First-principles data

Ni2SiGe (P4/mmm); LDA (remark: doubtful); mean Fermi velocity ⟨v_F⟩ 5.783 10⁵ m/s
ordered PtSb0.5As0.5 (P-6m2, hexagonal), under biaxial strain of +1% in the (0001) plane; r²SCAN; mean Fermi velocity ⟨v_F⟩ 7.401 10⁵ m/s
Hf2GaAl (Cmmm), +2% biaxial strain in the (010) plane; r²SCAN (remark: doubtful); mean Fermi velocity ⟨v_F⟩ 4.597 10⁵ m/s
ZnBC (P-6m2, hexagonal); MS2 (remark: doubtful); mean Fermi velocity ⟨v_F⟩ 8.859 10⁵ m/s
AgAuCuBi (P3m1, trigonal); PBE (remark: doubtful); mean Fermi velocity ⟨v_F⟩ 8.811 10⁵ m/s
V2ReRu (Fm-3m); vdW-DF-C09 (remark: doubtful); mean Fermi velocity ⟨v_F⟩ 3.080 10⁵ m/s
hcp Ag (P63/mmc, hexagonal), hexagonal close-packed starting structure; SCAN (remark: doubtful); mean Fermi velocity ⟨v_F⟩ 13.33 10⁵ m/s
L12 Ni3Si, in the unit cell of Ni3Ge; PBE; mean Fermi velocity ⟨v_F⟩ 1.552 10⁵ m/s; VRH shear modulus G 84.32 GPa; Hill-averaged Young's modulus 214.3 GPa; stiffness matrix element C11 241.7 GPa; stiffness matrix element C12 113.1 GPa; stiffness matrix element C44 101.1 GPa; vs measured: unstrained Ni3Si (Pm-3m): Young's modulus 139.3 GPa
CaCuOS (Pmmm, orthorhombic); LDA; mean Fermi velocity ⟨v_F⟩ 5.797 10⁵ m/s
Heusler Co2FeGe; PBEsol; mean Fermi velocity ⟨v_F⟩ 2.692 10⁵ m/s; largest local magnetic moment (spin contribution) 2.743 Bohr magnetons
Gd2SeP (R-3m), +1% biaxial strain in the (0001) plane; r²SCAN; mean Fermi velocity ⟨v_F⟩ 6.144 10⁵ m/s; largest local magnetic moment (spin contribution) 6.809 Bohr magnetons
CsCl-type MgPd (Pm-3m); PBE (remark: doubtful); mean Fermi velocity ⟨v_F⟩ 6.156 10⁵ m/s
BiSb (Fm-3m, cubic); PBE; mean Fermi velocity ⟨v_F⟩ 7.270 10⁵ m/s
NiCu (Cmmm); PBE; mean Fermi velocity ⟨v_F⟩ 3.219 10⁵ m/s
L12 Ni3Ge (Pm-3m), on the lattice of Ni3Mn; PBEsol; mean Fermi velocity ⟨v_F⟩ 1.652 10⁵ m/s; largest local magnetic moment (spin contribution) 0.000 Bohr magnetons
ordered Ga0.5Al0.5 (Pm-3m, cubic); PBE (remark: doubtful); mean Fermi velocity ⟨v_F⟩ 14.38 10⁵ m/s; total energy with respect to the Aem2 structure 16.83 meV atom⁻¹